{"formula": "wurtzite AlN", "case": "Hf_{Al}-Si_{Al} associate, charge -1, spin 1/2, about Cs symmetry, nucleus: Hf with 5 N at 2.00 to 2.93 Å and 1 Si at 2.58 Å, part of the defect and with the most spin", "xc": "HSE06", "N↑ − N↓ in the atom's Voronoi cell [electrons]": 0.370, "atomic s spin population ρs (PAW sphere) [electrons]": 0.002, "l = 1 component of the spin population in the atom's PAW sphere [electrons]": 0.004, "d-orbital spin population in the atom's PAW sphere [electrons]": 0.273}
{"formula": "HfZrO4", "sg": "Pc", "case": "Ga on Hf's site next to W on Hf's site, polar orthorhombic phase, Hf and Zr in alternate (001) planes, charge -1, spin 1, about C1 symmetry, nucleus: Zr with 7 O at 2.08 to 2.29 Å, 3.38 Å from the atom with the most spin", "xc": "DD-PBE0 on HSE06 geometries", "N↑ − N↓ in the atom's Voronoi cell [electrons]": 0.007}
{"formula": "C-type Y2O3", "case": "Sb_{Y} center, charge +1, spin 1/2, on the Y site with 6 O at a mean 2.28 Å, about C3 symmetry, nucleus: Y with 6 O at 2.24 to 2.32 Å, 4.02 Å from the atom with the most spin, mean of 3 alike", "xc": "DD-PBE0 on HSE06 geometries", "remark": "this charge is never the stable one", "N↑ − N↓ in the atom's Voronoi cell [electrons]": 0.004}
{"formula": "4H-SiC", "case": "B_{Si}-C_{Si} associate, 4H polytype, charge 0, spin 1/2, on the quasi-cubic site of Si and the quasi-cubic site of Si, about C1 symmetry, nucleus: Si with 4 C at 1.87 to 1.90 Å, 1.9 Å from the atom with the most spin", "xc": "DD-PBE0 on HSE06 geometries", "N↑ − N↓ in the atom's Voronoi cell [electrons]": 0.007}
{"formula": "β-Ga2O3", "case": "Hf_{Ga}-Zn_{Ga} associate, charge +1, spin 1/2, on the Ga site with 4 O at a mean 1.84 Å and the Ga site with 6 O at a mean 2.00 Å, about C1 symmetry, nucleus: Ga with 4 O at 1.82 to 1.87 Å, 3.19 Å from the atom with the most spin", "xc": "HSE06", "N↑ − N↓ in the atom's Voronoi cell [electrons]": -0.003, "atomic s spin population ρs (PAW sphere) [electrons]": -0.002, "l = 1 component of the spin population in the atom's PAW sphere [electrons]": -0.003, "d-orbital spin population in the atom's PAW sphere [electrons]": 0.001}
{"formula": "polar orthorhombic HfO2", "sg": "Pca21, #29", "case": "Sc_{Hf}-Si_{Hf} associate, charge -2, spin 1/2, about C1 symmetry, nucleus: O with 1 Si at 1.70 Å and 2 Hf at 2.09 to 2.24 Å, 1.7 Å from the atom with the most spin", "xc": "r2SCAN on HSE06 geometries", "remark": "the electron may be partly the host's own", "N↑ − N↓ in the atom's Voronoi cell [electrons]": 0.038}
{"formula": "diamond-cubic Ge", "case": "Co_{Ge} center, at the measured lattice, charge 0, spin 1/2, about C3v symmetry, nucleus: Ge with 4 Ge at 2.45 to 2.47 Å, 3.97 Å from the atom with the most spin, mean of 6 alike", "xc": "HSE06", "remark": "may be spin-contaminated", "N↑ − N↓ in the atom's Voronoi cell [electrons]": -0.024, "atomic s spin population ρs (PAW sphere) [electrons]": 0.001, "l = 1 component of the spin population in the atom's PAW sphere [electrons]": -0.015, "d-orbital spin population in the atom's PAW sphere [electrons]": -0.001}
{"formula": "wurtzite GaN", "sg": "P63mc", "case": "B on Ga's site next to Li on Ga's site, charge -1, spin 1/2, about C1 symmetry, nucleus: Ga with 4 N at 1.94 to 2.00 Å, 3.27 Å from the atom with the most spin", "xc": "DD-PBE0 on HSE06 geometries", "N↑ − N↓ in the atom's Voronoi cell [electrons]": -0.002}
{"formula": "monoclinic ZrO2", "sg": "P21/c", "case": "Cl on O's site next to Ga on Zr's site, charge -1, spin 1/2, on the O site with 3 Zr at a mean 2.09 Å, about C1 symmetry, nucleus: Zr with 7 O at 2.07 to 2.27 Å, 3.18 Å from the atom with the most spin", "xc": "HSE06", "remark": "this charge is never the stable one", "N↑ − N↓ in the atom's Voronoi cell [electrons]": 0.173, "atomic s spin population ρs (PAW sphere) [electrons]": 0.012, "l = 1 component of the spin population in the atom's PAW sphere [electrons]": 0.001, "d-orbital spin population in the atom's PAW sphere [electrons]": 0.120, "f-electron spin density integrated over the atomic PAW sphere [electrons]": 0.001}
{"formula": "tetragonal HfSiO4", "sg": "I41/amd, #141", "case": "P_{Si}-Y_{Hf} associate, charge -1, spin 1/2, about C1 symmetry, nucleus: Si with 4 O at 1.62 to 1.63 Å, 5.47 Å from the atom with the most spin", "xc": "PBEsol on HSE06 geometries", "remark": "this charge is never the stable one", "N↑ − N↓ in the atom's Voronoi cell [electrons]": 0.001}
{"formula": "diamond cubic Si", "sg": "Fd-3m", "case": "Au on Si's site next to Sn on Si's site, charge 0, spin 1/2, about Cs symmetry, nucleus: Si with 3 Si at 2.32 to 2.36 Å and 1 Au at 2.36 Å, 4.13 Å from the atom with the most spin", "xc": "PBEsol on HSE06 geometries", "N↑ − N↓ in the atom's Voronoi cell [electrons]": 0.012}
{"formula": "zincite (ZnO)", "case": "K substituting for Zn, charge 0, spin 1/2, about Cs symmetry, nucleus: Zn with 4 O at 1.95 to 1.98 Å, 4.67 Å from the atom with the most spin, mean of 2 alike", "xc": "DD-PBE0 on HSE06 geometries", "N↑ − N↓ in the atom's Voronoi cell [electrons]": 0.003}